Calculations on Ag(001) deposited on Ca-ended CaZrO3(010) with r2SCAN+rVV10 with HSE06 band edges yield an n-type Schottky barrier height of 2.49 eV.
With r2SCAN with HSE06 band edges, we obtain for the interface between ErAu and β-Ga2O3(001) (remark: this method failed its lab check; 4f levels left out) an n-type Schottky barrier height of -0.13 eV and a p-type Schottky barrier height of 4.32 eV.
Calculations on the interface between Tl and AlSb(001) with r2SCAN with HSE06 band edges (remark: this method failed a lab check: a barrier's change between two contacts on one III–V crystal; this method failed a lab check: a barrier's change between two nitrides or other such compounds on Si or Ge) yield an n-type Schottky barrier height of 1.16 eV and a p-type Schottky barrier height of 0.41 eV.
Calculations on the interface between YAs and GaN(000-1) with r2SCAN with HSE06 band edges (remark: this method failed its lab check) yield an n-type Schottky barrier height of 0.92 eV and a p-type Schottky barrier height of 2.24 eV.
With r2SCAN with HSE06 band edges, we obtain for ScSi on c-BN(001) (remark: this method failed its lab check) an n-type Schottky barrier height of 3.57 eV and a p-type Schottky barrier height of 2.21 eV.
Calculations on the interface between Cd and Ga2AsSb(110) with r2SCAN with HSE06 band edges (remark: this method failed a lab check: a barrier's change between two contacts on one III–V crystal; this method failed a lab check: a barrier's change between two nitrides or other such compounds on Si or Ge) yield an n-type Schottky barrier height of 0.25 eV and a p-type Schottky barrier height of 0.16 eV.
Calculations on the Pnma Pt2Ge3(100)/P42/nmc HfO2(101) interface with r2SCAN+rVV10 with HSE06 band edges (remark: this method failed a lab check: a barrier's change between two metals on one substrate) yield an n-type Schottky barrier height of 2.71 eV and a p-type Schottky barrier height of 3.60 eV.
With r2SCAN+rVV10 with HSE06 band edges, we obtain for Pd(111) deposited on diamond-type C(111) an n-type Schottky barrier height of 3.78 eV.
With DFT-r2SCAN, we obtain for interstitial fluorine segregated at the NiSi0.5Ge0.5(010)/Si0.5Ge0.5(001) interface (1.62 x 10^14 cm^-2) (remark: another sort of site lies lower; a nearly equal site gives another shift; the Fermi level reaches a band edge; a lone dopant may differ; an idealized interface; this method failed its lab check) an n-type Schottky barrier height of 0.59 eV and a hole barrier height of 0.01 eV.
Calculations on I4/mcm Mo5Si3(100) on 4H SiC(10-10) with r2SCAN+rVV10 with HSE06 band edges (remark: this method failed a lab check: a barrier's change between two metals on one substrate) yield an n-type Schottky barrier height of 1.61 eV and a p-type Schottky barrier height of 1.53 eV.
With r2SCAN with HSE06 band edges, we obtain for the interface between Ta2Co and Ge(001) (remark: this method failed its lab check) an n-type Schottky barrier height of 0.56 eV and a p-type Schottky barrier height of 0.09 eV.
With r2SCAN+rVV10 with HSE06 band edges, we obtain for P63/mmc ScTe(10-10) on R-3c AlF3(0001) (remark: this method failed a lab check: a barrier's change between two metals on one substrate) an n-type Schottky barrier height of 1.20 eV and a p-type Schottky barrier height of 9.55 eV.
Calculations on R-3m Sb(0001) on Ibam Ba2ZnSb2(010) with r2SCAN+rVV10 with HSE06 band edges (remark: this method failed a lab check: a barrier's change between two metals on one substrate) yield an n-type Schottky barrier height of 0.45 eV and a p-type Schottky barrier height of 0.17 eV.
Calculations on the P63/mmc Mg(0001)/R-3m B6O(0001) interface with r2SCAN+rVV10 with HSE06 band edges (remark: this method failed a lab check: a barrier's change between two metals on one substrate) yield an n-type Schottky barrier height of 0.03 eV and a p-type Schottky barrier height of 2.77 eV.
Calculations on Au(001) deposited on Si2N2O(010) with r2SCAN+rVV10 with HSE06 band edges yield an n-type Schottky barrier height of 4.44 eV.
Calculations on the interface between PtGe2 and ZnO(0001) with r2SCAN with HSE06 band edges (remark: this method failed its lab check) yield an n-type Schottky barrier height of 0.14 eV and a p-type Schottky barrier height of 2.36 eV.
With r2SCAN with HSE06 band edges, we obtain for the interface between Sc3Si5 and Si(001), with interfacial In (remark: this method failed its lab check) an n-type Schottky barrier height of 0.07 eV and a p-type Schottky barrier height of 1.04 eV.
With r2SCAN+rVV10 with HSE06 band edges, we obtain for the Pm-3m NiAl(110)/I-42d CuGaTe2(110) interface (remark: this method failed a lab check: a barrier's change between two metals on one substrate) an n-type Schottky barrier height of 0.60 eV and a p-type Schottky barrier height of 0.60 eV.
Calculations on monolayer WSe2 on Pb(100) with r2SCAN+rVV10 with HSE06 band edges (remark: this method failed a lab check: a barrier's change between two contacts, against spectra) yield an n-type Schottky barrier height of 0.649 eV and a p-type Schottky barrier height of 1.10 eV.
With r2SCAN with hybrid band edges, we obtain for a-Zr0.7La0.3O1.85 on 1L-MoS2 (remark: a learned potential made the glass; this method failed its lab check) an electron barrier height of 2.478 eV and a hole barrier height of 1.16 eV.
Calculations on ScIr2 on O-terminated diamond(111) with r2SCAN with HSE06 band edges (remark: this method failed its lab check) yield an n-type Schottky barrier height of 4.23 eV and a p-type Schottky barrier height of 1.06 eV.
Calculations on the interface between TiZn3 and GaN(10-10) with r2SCAN with HSE06 band edges (remark: this method failed its lab check) yield an n-type Schottky barrier height of 0.63 eV and a p-type Schottky barrier height of 2.53 eV.
Calculations on the R-3m As(0001)/F-43m CuBr(110) interface with r2SCAN+rVV10 with HSE06 band edges (remark: this method failed a lab check: a barrier's change between two metals on one substrate) yield an n-type Schottky barrier height of 1.28 eV and a p-type Schottky barrier height of 0.91 eV.
Calculations on 1L-antimonene on a NiAl(110) electrode with r2SCAN+rVV10 with HSE06 band edges (remark: this method failed a lab check: a barrier's change between two contacts, against spectra) yield an n-type Schottky barrier height of 0.655 eV and a p-type Schottky barrier height of 0.814 eV.
Calculations on the Fm-3m Rh2P(100)/P21/c Ba2Bi2O5(100) interface with r2SCAN+rVV10 with HSE06 band edges (remark: this method failed a lab check: a barrier's change between two metals on one substrate) yield an n-type Schottky barrier height of 0.76 eV and a p-type Schottky barrier height of 1.97 eV.
With r2SCAN+rVV10 with HSE06 band edges, we obtain for Pt3Sn(111) deposited on Ta2O5(100) an n-type Schottky barrier height of 1.09 eV.
Calculations on the interface between RhGa and InGaP2(001) with r2SCAN with HSE06 band edges (remark: this method failed its lab check) yield an n-type Schottky barrier height of 0.76 eV and a p-type Schottky barrier height of 0.98 eV.
With r2SCAN with HSE06 band edges, we obtain for the interface between MgY and 3C-SiC(110) (remark: this method failed its lab check) an n-type Schottky barrier height of 0.66 eV and a p-type Schottky barrier height of 1.56 eV.
With r2SCAN+rVV10 with HSE06 band edges, we obtain for I4/mcm Cr5B3(101) on F-43m CdS(110) (remark: this method failed a lab check: a barrier's change between two metals on one substrate) an n-type Schottky barrier height of 0.04 eV and a p-type Schottky barrier height of 2.07 eV.
Calculations on the R-3m Y2C(0001)/Pnma GeSe(100) interface with r2SCAN+rVV10 with HSE06 band edges (remark: this method failed a lab check: a barrier's change between two metals on one substrate) yield an n-type Schottky barrier height of 0.23 eV and a p-type Schottky barrier height of 1.10 eV.
Calculations on the P63/mmc La(0001)/Pnma Ca3SiO(110) interface with r2SCAN+rVV10 with HSE06 band edges (remark: this method failed a lab check: a barrier's change between two metals on one substrate) yield an n-type Schottky barrier height of 0.30 eV and a p-type Schottky barrier height of 0.25 eV.
Calculations on P63/mmc MnSb(10-10) on F-43m Li2AgSb(110) with r2SCAN+rVV10 with HSE06 band edges (remark: this method failed a lab check: a barrier's change between two metals on one substrate) yield an n-type Schottky barrier height of 1.01 eV and a p-type Schottky barrier height of -0.35 eV.